Computed values

When gaseous Ti(NMe2)2 (name: bis(dimethylamido)titanium) is calculated with binary-encounter-Bethe (BEB) theory on Hartree-Fock orbitals with an ωB97M-V threshold (remark: not checked against measurements; Hartree-Fock's electronic state may differ from DFT's), the total electron-impact ionization cross section at 50 eV is 18.8 Å², the total electron-impact ionization cross section at 70 eV is 19.9 Å², the total electron-impact ionization cross section at 100 eV is 19.4 Å², the total electron-impact ionization cross section at 200 eV is 15.5 Å², the total electron-impact ionization cross section at 500 eV is 9.14 Å² and the total electron-impact ionization cross section at 1000 eV is 5.55 Å². When gaseous ZrCl2(OiPr) (name: dichloro(isopropoxo)zirconium) is calculated with binary-encounter-Bethe (BEB) theory on Hartree-Fock orbitals with an ωB97M-V threshold (remark: not checked against measurements; Hartree-Fock's electronic state may differ from DFT's), the total electron-impact ionization cross section at 50 eV is 18.0 Å², the total electron-impact ionization cross section at 70 eV is 19.2 Å², the total electron-impact ionization cross section at 100 eV is 18.8 Å², the total electron-impact ionization cross section at 200 eV is 15.0 Å², the total electron-impact ionization cross section at 500 eV is 8.80 Å² and the total electron-impact ionization cross section at 1000 eV is 5.34 Å². When gaseous TaCl2(NH2) (name: amidodichlorotantalum) is calculated with binary-encounter-Bethe (BEB) theory on Hartree-Fock orbitals with an ωB97M-V threshold (remark: not checked against measurements; Hartree-Fock's electronic state may differ from DFT's; a ground state's spin is unsure; spin-contaminated), the total electron-impact ionization cross section at 50 eV is 13.1 Å², the total electron-impact ionization cross section at 70 eV is 13.6 Å², the total electron-impact ionization cross section at 100 eV is 13.1 Å², the total electron-impact ionization cross section at 200 eV is 10.2 Å², the total electron-impact ionization cross section at 500 eV is 5.94 Å² and the total electron-impact ionization cross section at 1000 eV is 3.58 Å². We ran binary-encounter-Bethe (BEB) theory on Hartree-Fock orbitals with an ωB97M-V threshold on gaseous Ni(C2Me2)(CO)3 (name: (2-butyne)tricarbonylnickel) (remark: not checked against measurements; its ionization threshold is unsure; Hartree-Fock's electronic state may differ from DFT's) and found that its total electron-impact ionization cross section at 50 eV is 16.3 Å², its total electron-impact ionization cross section at 70 eV is 18.5 Å², its total electron-impact ionization cross section at 100 eV is 19.2 Å², its total electron-impact ionization cross section at 200 eV is 16.9 Å², its total electron-impact ionization cross section at 500 eV is 10.9 Å² and its total electron-impact ionization cross section at 1000 eV is 6.89 Å².